DFT results

## monoclinic HfO₂ (P2₁/c), interstitial Co, M_tot = 1 μ_B at q = +2, M_tot = 2 μ_B at q = +1
hybrid DFT (HSE06) results
trap level Et − Ev (+/2+): 3.06 eV
trap depth Ec − Et (+/2+): 2.66 eV

## A-La₂O₃, La-site Sb, most stable configuration of each charge state
DD-r2SCAN results
remark: not checked against measurements
trap level Et − Ev (2−/0): 4.58 eV
linear pressure coefficient of ε(0/-2) − E_VBM: 60 meV/GPa
pressure dependence of the (0/-2) level depth below EC, d(EC − ET)/dP: -57 meV/GPa

## wurtzite CdSe (P63mc), Cr on Cd's site
hybrid DFT (HSE06) results
remark: spin-orbit coupling matters here, and is left out; less sure for a partly filled d or f shell; this method missed its lab check
trap level Et − Ev (0/+): 0.41 eV
trap depth Ec − Et (0/+): 1.18 eV
experimental value: CdSe (P63mc): defect level above the valence band = 0.64 eV (for Cr, donor (0/+), substitutional on cation site)

## O2 on Se's site in free-standing monolayer InSe
dielectric-dependent range-separated hybrid r2SCAN results
remark: the defect holds the carrier little better than the perfect sheet does; a charge is only barely stable; such values missed their lab check
trap level Et − Ev (+/2+): -0.20 eV
trap depth Ec − Et (+/2+): 3.38 eV
Fermi-level position of the +2/+1 charge-state transition, with the vacuum level as zero: -7.14 eV
trap level Et − Ev (0/+): 0.26 eV
trap depth Ec − Et (0/+): 2.92 eV
Fermi-level position of the +1/0 charge-state transition, with the vacuum level as zero: -6.69 eV

## InGaZnO4 (P2/m), W on In's site next to a vacancy of In, with its cations ordered, in its lowest form at each charge
DFT (r2SCAN) results
remark: one charge would lose its carrier to a band; not checked against measurements
trap level Et − Ev (−/0): 2.13 eV
linear pressure coefficient of ε(0/-1) − E_VBM: -16 meV/GPa
pressure dependence of the (0/-1) level depth below EC, d(EC − ET)/dP: 36 meV/GPa

## diamond cubic Si, interstitial Re, most stable configuration of each charge state
DFT (r2SCAN) results
trap level Et − Ev (−/0): 0.76 eV
linear pressure coefficient of ε(0/-1) − E_VBM: -12 meV/GPa
pressure dependence of the (0/-1) level depth below EC, d(EC − ET)/dP: -6 meV/GPa
experimental value: Si (Fd-3m): defect level below the conduction band = 0.07 eV (for Re, acceptor, interstitial, DLTS)

## cubic Sc₂O₃ (Ia3̄), interstitial H
DD-RSH-CAM results
remark: a lower state may be missing; the host's gap may be too wide; this method missed its lab check
trap level Et − Ev (−/+): 4.71 eV
trap depth Ec − Et (−/+): 2.57 eV

## I on Se's site in free-standing monolayer 2H-MoSe2
hybrid DFT (HSE06) results
remark: such values missed their lab check
trap level Et − Ev (0/+): 1.16 eV
trap depth Ec − Et (0/+): 0.82 eV
Fermi-level position of the +1/0 charge-state transition, with the vacuum level as zero: -4.57 eV